Computed values

When a C atom (bonded to 3 H and C; one of 12 alike) of gaseous tetrakis(tert-butoxo)zirconium (Zr(OtBu)4) (isolated molecule) is calculated with RPBE ΔSCF on r²SCAN+rVV10 geometries (remark: its lab check passed, but lacked some of these elements), the core-level C 1s binding energy (from the vacuum level, calibrated to one measured line) is 289.97 eV and the core-level C 1s binding-energy shift (relative to C bonded to 4 H in gaseous CH4) is -0.87 eV.

When W_{i} in monoclinic Al7InN8 (space group Cm, No. 8) (ordered phase of the alloy) is calculated with HSE06 (remark: a lower state may be missing; spin-orbit coupling matters here, and is left out; less sure for a partly filled d or f shell; a charge may not be stable; an unsure finite-size correction; the host's gap may be too narrow; this method missed its lab check), the transition level above valence band (+6/+5) is 0.00 eV and the transition level below conduction band (+6/+5) is 4.55 eV.

When perovskite-phase LaAlO3 ((110) film coherently strained by 0% in plane, R-3c, pseudocubic frame with a ≤ b, monodomain at 0 K and fixed strain) is calculated with r²SCAN+rVV10 with PBEsol's Born charges and ε∞ (remark: not checked against measurements; its symmetry isn't settled), the lowest principal static permittivity is 25.3, the middle principal static permittivity is 25.4 and the highest principal static permittivity is 27.9.

We ran HSE06 (partly with r²SCAN force constants) + T-matrix and Boltzmann transport on B_{i} in 4H-SiC (4H, q = +1, n_def = 1×10²⁰ cm⁻³, without phonon-carrier scattering, isotropic average) (remark: the same calculation in r2SCAN missed its lab check on dopants that give free carriers; the defect's scattering is probably a little low; from a small supercell, whose images affect the defect strongly) and found that its lattice thermal conductivity at 200 K is 539 W/(m K), its lattice thermal conductivity at 400 K is 197 W/(m K) and its lattice thermal conductivity at 600 K is 126 W/(m K).

We ran HSE06 on r²SCAN geometries on an O atom (bonded to 1 Ga and 3 Zn; 3.60 Å from the defect) at interstitial H (charge -1; as H on metal; nearest metals Zn at 1.6 Å, Zn at 1.8 Å, Ga at 2.8 Å, Ga at 2.9 Å and Ga at 3.1 Å) in amorphous Ga-Zn mixed oxide with a molar Ga-to-Zn ratio of 1:2 (remark: such values missed their lab check; a learned potential made the glass; usually not the lowest form at this charge) and found that its quadrupole coupling C_Q of ¹⁷O is 3.32 MHz.

We ran CCSD(T)//ωB97X-D3(BJ) on Cl⁻ production by DEA to gas-phase VCl3(SH) with VCl2(SH) as the neutral fragment (remark: not checked against measurements; some of this molecule's thresholds have a large triples correction) and found that its thermochemical threshold energy at 0 K is -0.14 eV.

We ran r2SCAN on the (P_{Si} + V_{O}) complex in low quartz (SiO2) (net magnetization 0 μB (q = +1), 1 μB (q = 0), metastable geometry for q = 0) (remark: one vibration describes it poorly; from an extrapolated curve; such values missed their lab check) and found that its Huang Rhys factor (charge 0, from the geometry of charge +1) is 88.

We ran HSE06 on r²SCAN geometries on a Ga atom (neighbours O at 1.84, 1.85, 1.86 and 1.89 Å; nearest metal Ga at 3.28 Å; 3.02 Å from the defect) at interstitial H (charge 0; as unbonded H; nearest metals Ga at 2.2 Å, Ga at 2.9 Å, Ga at 3.0 Å, Ga at 3.1 Å and Ga at 3.1 Å) in amorphous In-Ga mixed oxide with a molar In-to-Ga ratio of 1:5 (remark: a learned potential made the glass; this method's Ga and In couplings were 30 to 70% too small in two measured radicals; the isotropic part lacks core polarization; this form is never the stable one in HSE06) and found that its isotropic ⁶⁹Ga hyperfine coupling is -12.0 MHz, its principal ⁶⁹Ga hyperfine value (smallest in size) is -11.3 MHz, its principal ⁶⁹Ga hyperfine value (middle in size) is -12.3 MHz and its principal ⁶⁹Ga hyperfine value (largest in size) is -12.4 MHz.

When Al_{i} in C-type Y2O3 is calculated with HSE06 (remark: a lower state may be missing; the host's gap may be too narrow; this method missed its lab check), the transition level above valence band (+3/+2) is 4.27 eV and the transition level below conduction band (+3/+2) is 1.39 eV.

When PuNi3-type Ir3Y (r²SCAN geometry) is calculated with r²SCAN + Boltzmann transport with a constant relaxation time (remark: this method missed its lab check on Hall coefficients for a constant mean free path), the ordinary weak-field Hall coefficient at 295 K (negative if electron-like) (field along a) is 2.57 ×10⁻¹⁰ m³/C, the ordinary weak-field Hall coefficient at 295 K (negative if electron-like) (field along c) is 2.79 ×10⁻¹⁰ m³/C and the ordinary weak-field Hall coefficient at 295 K (negative if electron-like) (averaged over directions) is 2.64 ×10⁻¹⁰ m³/C.

We ran r²SCAN+rVV10 on one H2 molecule in InGaZnO4 (amorphous) (transition state at the bottleneck of one simulation cell, in a ring of 2 Ga, 1 In, 1 Zn and 4 O atoms, centered 1.75 Å from the nearest atom of the unperturbed glass, shortest contact H–O 1.88 Å) (remark: a learned potential made the glass; for the intact gas, which may also react with the glass; a lower path may be missing) and found that its harmonic wavenumber of the guest with the glass held still (highest mode) is 4090 cm-1, its harmonic wavenumber of the guest with the glass held still (2nd highest mode) is 1100 cm-1, its harmonic wavenumber of the guest with the glass held still (3rd highest mode) is 950 cm-1, its harmonic wavenumber of the guest with the glass held still (4th highest mode) is 890 cm-1 and its harmonic wavenumber of the guest with the glass held still (5th highest mode) is 500 cm-1.

We ran r²SCAN+rVV10 on a surface Ti atom (bonded to 5 N, and to Cl of the adsorbate; 0.1 Å below the adsorbate-free surface's top heavy atom; one of 4 alike) beside intact adsorbed HfCl4 on pristine TiN (100) facet (surface coverage 0.86 nm⁻²) and found that its shortest bond length Ti-N is 2.04 Å, its longest bond length Ti-N is 2.23 Å and its bond length Ti-Cl (to the adsorbate) is 2.61 Å.

When the (Ge_{Ru} + V_{Ru}) complex in Ru (ground-state configuration along the migration path) is calculated with r2SCAN (remark: a rival form or path lies close; the same calculation in PBEsol missed its lab check), the relaxation volume is -3.2 Å³.

We ran HSE06 (partly with r²SCAN force constants) + T-matrix and Boltzmann transport on As_{Si} in beta-Si3N4 (charge state -1, off-site As (interstitial–vacancy-like), free-carrier scattering neglected, defect concentration 1×10²⁰ cm⁻³, directionally averaged) (remark: the same calculation in r2SCAN missed its lab check on dopants that give free carriers; the defect's scattering is probably a little low; may not be converged in the phonon mesh; this method makes the pure crystal's conductivity far too high) and found that its lattice thermal conductivity at 300 K (free paths limited by boundaries to 20 nm) is 16.8 W/(m K), its lattice thermal conductivity at 300 K (free paths limited by boundaries to 100 nm) is 30.5 W/(m K) and its lattice thermal conductivity at 300 K (free paths limited by boundaries to 1000 nm) is 51.1 W/(m K).

We ran r²SCAN-D4//ωB97X-D3(BJ) on the gas-phase oxygen transfer Rh(acac) + N2O → RhO(acac) + N2 (acac: acetylacetonate) (remark: the same calculation in ωB97M-V missed its lab check on activation energies; a ground state's spin is unsure) and found that its activation enthalpy at 298 K (from separated reactants, triplet path) is -12.3 kJ/mol.

When the protolysis transition state (TaCl5 + HN(CH3)2 → Ta(N(CH3)2)Cl4 + HCl, gas phase) (on the S = 0 spin surface) is calculated with ωB97X-D3(BJ), the Ta-Cl distance (breaking bond) is 2.77 Å, the Ta-Cl Mayer bond order (breaking bond) is 0.40, the H-N distance (breaking bond) is 1.65 Å, the H-N Mayer bond order (breaking bond) is 0.13, the Ta-N distance (forming bond) is 2.04 Å and the Ta-N Mayer bond order (forming bond) is 0.96.

We ran r²SCAN ΔSCF on r²SCAN+rVV10 geometries on an N atom (bonded to 3 C, and to Hf of the surface) of intact adsorbed NEt3 on non-crystalline HfO2 carrying 6.7 OH per nm² of surface (surface coverage 0.84 nm⁻²) (remark: not checked against measurements; one small patch, and a learned potential made the glass) and found that its core-level N 1s binding-energy shift (relative to N bonded to 3 C in gaseous NEt3) is -0.27 eV, its initial-state part of the N 1s shift (relative to N bonded to 3 C in gaseous NEt3) is 1.07 eV and its final-state (screening) part of the N 1s shift (relative to N bonded to 3 C in gaseous NEt3) is -1.34 eV.

We ran PBE0-D3(BJ) on the gas-phase reaction Si(NEtMe)4 + H2O → Si(NEtMe)3(OH) + HNEtMe (remark: not checked against measurements) and found that its reaction enthalpy at 298 K is -36.3 kJ/mol and its reaction entropy at 298 K and 1 bar is 56 J/(mol K).

We ran PBEsol on HSE06 geometries on the (Ti_{In} + O_{i}) complex in bixbyite In2O3 (space group Ia-3, No. 206) (charge 0, spin 1/2, on the In site with 6 O at a mean 2.19 Å, about C1 symmetry, nucleus: In with 6 O at 2.12 to 2.27 Å, 2.64 Å from the atom with the most spin) (remark: this charge is never the stable one) and found that its net spin on the atom (in its Voronoi cell) is 0.003 electrons.

We ran HSE06 on r²SCAN geometries on an O atom (bonded to 1 Ga and 3 Zn at 1.86 to 2.10 Å) in amorphous phase of In-Ga-Zn-O with 1:1:4 cation stoichiometry (quenched, defect-free, sample ID 2) (remark: such values missed their lab check; a learned potential made the glass; the sign means little, as η is near 1) and found that its quadrupole coupling C_Q of ¹⁷O is -2.82 MHz.

When the band of the antisymmetric B-Cl stretch of Cl bonded to B (one mode per cell) at the reacting site after the step Si-H* + BCl3 → Si-BCl2* + HCl on Si(100)-(2×1):H with one H bonded to each Si of every dimer (simulation cell of 1.2 nm²) is calculated with PBEsol (remark: not checked against measurements; the product may have lower forms), the infrared intensity (per cell, field normal to the surface) is 9.8 km/mol.

When one Ne atom on free-standing monolayer 1H-WSe2 with two Se vacancies, one in each face and as close as they can be is calculated with rev-vdW-DF2 on r²SCAN+rVV10 geometries (remark: r2SCAN+rVV10 missed its lab check on the few such cases measured; bonds of the sheet break open; new bonds form within the sheet; partly strain, at r2SCAN+rVV10's lattice constant), the energy relative to the free gas (at the transition state for passing through) is 4.90 eV and the barrier to pass through the sheet from its physisorption well is 4.96 eV.

We ran RPBE ΔSCF on r²SCAN+rVV10 geometries on an O atom (bonded to Ru, and to 3 Mo of the surface; one of 3 alike) of intact adsorbed RuO4 on clean Mo(110) (surface coverage 0.89 nm⁻²) (remark: not checked against measurements; partly dissociated, with a bond stretched by over 18%; at best metastable, as a reacted form is lower) and found that its core-level O 1s binding-energy shift (relative to O bonded to Ru in gaseous RuO4, after adding the adsorbate-free surface's work function) is -3.78 eV.

When a free pair of neutral zirconium and barium atoms (most stable electronic state found within the spin-unrestricted approach) is calculated with scalar-relativistic r²SCAN, the expectation value of S² (1.4 Å apart) is 6.01, the expectation value of S² (1.5 Å apart) is 6.01, the expectation value of S² (1.6 Å apart) is 6.01, the expectation value of S² (1.8 Å apart) is 6.02, the expectation value of S² (2 Å apart) is 6.04 and the expectation value of S² (2.2 Å apart) is 12.01.

We ran r²SCAN+rVV10 on the reaction Sr-O + H2O → Sr-OH + H-O of one molecule with one Sr-O bond in SrTiO3 (amorphous) (at one 2.41 Å bond picked for a low product, with the attacked Sr bonded to 7 O, and the leaving O to 1 Ti and 3 Sr at angles of 98°, 112° and 116° to the bond, with the molecule beside it, before it reacts) (remark: a learned potential made the glass; other bonds change too) and found that its Bader charge of the attacked Sr is 1.64 e, its Bader charge of the leaving O is -1.27 e, its Bader charge of the molecule's O is -1.40 e and its Bader charge of the transferred H is 0.63 e.

We ran DD-r²SCAN on Si_{N} in AlN (M_tot = 1 μ_B at q = 0, M_tot = 0 μ_B at q = -1) (remark: such barriers missed their lab check, and real ones can be far lower) and found that its classical capture barrier from the configuration-coordinate curves (electron capture at charge 0) is 2.10 eV and its Marcus capture barrier (electron capture at charge 0) is 2.07 eV.

When the gas-phase dissociative electron attachment e⁻ + As(O)H2 → As(O)H + H⁻ is calculated with PBE0-D3(BJ)//ωB97X-D3(BJ) (remark: not checked against measurements), the thermochemical threshold energy at 0 K is 1.20 eV.

When an ordered monolayer of the phosphonic acid C18H39O3P (R-PO(OH)2 → RPO3H* + ½ H2, R = octadecyl) on clean Au(111) (packing density 3.92 molecules/nm², 2 per supercell) is calculated with optB88-vdW on rev-vdW-DF2 geometries (remark: not checked against measurements; without the herringbone reconstruction), the reaction energy per molecule (from the uncoated surface and the gas, negative if favourable) is -2.58 eV.

We ran HSE06 on F_O in amorphous In-Ga oxide (In:Ga = 2:1) (where the host O had bonds of 1.90 Å to Ga and 2.14, 2.20 and 2.43 Å to In, Fermi level at the bottom of the conduction band, with respect to 1/2 F2 and 1/2 O2) (remark: a learned potential made the glass; not checked against measurements; one site in one model) and found that its formation energy (charge +1) is -1.27 eV.

We ran r²SCAN+rVV10 on one Au atom on free-standing pristine graphene, at 6% biaxial tension (remark: not checked against measurements) and found that its barrier to pass through the sheet from where it lands is 7.70 eV.

When perovskite SrSnO3 ((110) film at +2% biaxial strain, space group Pnma) is calculated with r²SCAN+rVV10 (remark: not checked against measurements), the mean bond length of Sr is 2.686 Å, the shortest bond of Sr is 2.527 Å, the effective coordination number of Sr is 8.3, the largest displacement of Sr from its ideal site is 0.21 Å, the mean bond length of Sn is 2.073 Å and the shortest bond of Sn is 2.061 Å.

We ran PBEsol ΔSCF on r²SCAN+rVV10 geometries on an N atom (in C3H8N; bonded to 2 C, and to 2 Zn of the surface) of the adsorbed product of the step Hf(NEtMe)4 → Hf(NEtMe)3* + NEtMe* on clean (10-10) surface of wurtzite ZnO (surface coverage 0.75 nm⁻²) (remark: its lab check passed, but had no case like this; the product may have lower forms) and found that its core-level N 1s binding energy (from the vacuum level of the adsorbate-free surface, calibrated to one measured line) is 403.10 eV.